DFT results

According to HSE06 on r²SCAN geometries, a Zn atom (bonded to 4 O; 2.89 Å from the defect) at interstitial H (charge -1; as a hydroxyl; nearest metals Zn at 2.5 Å, Zn at 2.6 Å, Zn at 2.7 Å, Zn at 2.8 Å and Zn at 2.9 Å) in amorphous InZnO_x (In/Zn = 1/2) (remark: such values missed their lab check; a learned potential made the glass; it may ionize in a larger cell; metals trap two of the electrons, and in HSE06 such forms are almost never as stable as charge +1; includes a lasting rearrangement of the glass) has a C_Q(⁶⁷Zn) of 23.2 MHz. According to r2SCAN, a complex of Ge on a lattice site and Se on a lattice site (GeSi–SeSi) in silicon (spin magnetic moments of 0 and 1 μB in charge states +2 and +1, respectively) (remark: such energies were too low in their lab check) has a vertical emission energy for recombination of a conduction band electron with the defect in charge state +2 of 0.51 eV, a vertical optical ionization energy, electron to the conduction band, initial charge state +1 of 0.56 eV, a vertical optical emission energy, defect to valence band, charge +1 before capture of 0.21 eV and a vertical photoionization energy for hole emission from charge state +2 of 0.26 eV. At the r²SCAN ΔSCF on r²SCAN+rVV10 geometries level, a Cl atom (bonded to Al, and to Hf of the surface) of intact adsorbed AlMeCl2 on (-111)-oriented monoclinic HfO₂ after surface hydroxylation (2.3 × 10¹⁴ terminal and 2.3 × 10¹⁴ bridging OH groups/cm²) (at a coverage of 0.76/nm²) (remark: not checked against measurements; a bond of the surface opens) shows a core-level Cl 2p3/2 binding-energy shift (relative to Cl bonded to Al in gaseous AlMeCl2) of -2.16 eV, an initial-state part of the Cl 2p3/2 shift (relative to Cl bonded to Al in gaseous AlMeCl2) of -0.59 eV and a final-state (screening) part of the Cl 2p3/2 shift (relative to Cl bonded to Al in gaseous AlMeCl2) of -1.57 eV. At the r²SCAN ΔSCF on r²SCAN+rVV10 geometries level, a Si atom (bonded to 4 O) of intact adsorbed Si(OEt)4 on pristine GaAs(110) (at a coverage of 0.74/nm²) (remark: not checked against measurements) shows a core-level Si 2p3/2 binding-energy shift (relative to Si bonded to 4 O in gaseous Si(OEt)4) of 0.82 eV, an initial-state part of the Si 2p3/2 shift (relative to Si bonded to 4 O in gaseous Si(OEt)4) of 2.27 eV and a final-state (screening) part of the Si 2p3/2 shift (relative to Si bonded to 4 O in gaseous Si(OEt)4) of -1.45 eV.